{"compound": "rhombohedral ordered Sn₀.₃₇₅Ge₀.₃₇₅Si₀.₂₅", "space_group": "R3m", "method": "PET-OMat-S (machine-learned potential)", "Hill shear modulus [GPa]": 27.65, "E_VRH [GPa]": 69.95, "stiffness matrix element C11 [GPa]": 85.00, "stiffness matrix element C12 [GPa]": 27.27, "stiffness matrix element C13 [GPa]": 30.23, "stiffness matrix element C33 [GPa]": 102.6}
{"compound": "orthorhombic Zn₅NiSc₆", "space_group": "Immm", "method": "PET-OMat-S (machine-learned potential)", "Hill shear modulus [GPa]": 40.35, "E_VRH [GPa]": 103.2, "Poisson's ratio from the Hill-averaged bulk and shear moduli": 0.278, "polycrystalline longitudinal sound velocity [km s⁻¹]": 5.145, "transverse wave speed c_T in a polycrystalline solid [km s⁻¹]": 2.851, "Debye temperature (elastic) [K]": 359.0}
{"compound": "tetragonal ZnCdLa₂Sb₂O₂", "space_group": "P4̄m2", "method": "BEEF-vdW", "Hill shear modulus [GPa]": 22.82, "E_VRH [GPa]": 59.98, "stiffness matrix element C11 [GPa]": 122.0, "stiffness matrix element C12 [GPa]": 33.99, "stiffness matrix element C13 [GPa]": 31.49}
{"compound": "rhombohedral Os₇W₆", "space_group": "R3̄m", "method": "PET-OMat-S (machine-learned potential)", "Hill shear modulus [GPa]": 97.61, "E_VRH [GPa]": 266.0, "stiffness matrix element C11 [GPa]": 486.5, "stiffness matrix element C12 [GPa]": 263.5, "stiffness matrix element C13 [GPa]": 221.5, "stiffness matrix element C33 [GPa]": 517.1}
{"compound": "Ga3AlPSb3", "space_group": "R3m", "method": "PET-OMAD-S (machine-learned potential)", "Hill shear modulus [GPa]": 28.03, "E_VRH [GPa]": 71.57, "stiffness matrix element C11 [GPa]": 94.22, "stiffness matrix element C12 [GPa]": 34.14, "stiffness matrix element C13 [GPa]": 29.34, "stiffness matrix element C33 [GPa]": 107.0}
{"compound": "orthorhombic CuZnCa₂Ba₂", "space_group": "Amm2", "method": "PET-OMat-S (machine-learned potential)", "Hill shear modulus [GPa]": 9.36, "E_VRH [GPa]": 23.85, "Poisson's ratio from the Hill-averaged bulk and shear moduli": 0.273, "polycrystalline longitudinal sound velocity [km s⁻¹]": 2.898, "transverse wave speed c_T in a polycrystalline solid [km s⁻¹]": 1.618, "Debye temperature (elastic) [K]": 160.3}
{"compound": "trigonal B₆P₂AsSb₃", "space_group": "P3m1", "method": "r2SCAN", "Hill shear modulus [GPa]": 113.4, "E_VRH [GPa]": 261.4, "stiffness matrix element C11 [GPa]": 286.9, "stiffness matrix element C12 [GPa]": 51.09, "stiffness matrix element C13 [GPa]": 25.86}
{"compound": "Ag12In3Sn", "space_group": "P4/mmm", "method": "PET-OMat-S (machine-learned potential)", "Hill shear modulus [GPa]": 12.58, "E_VRH [GPa]": 35.73, "stiffness matrix element C11 [GPa]": 79.25, "stiffness matrix element C12 [GPa]": 72.35, "stiffness matrix element C13 [GPa]": 73.04, "stiffness matrix element C33 [GPa]": 79.65}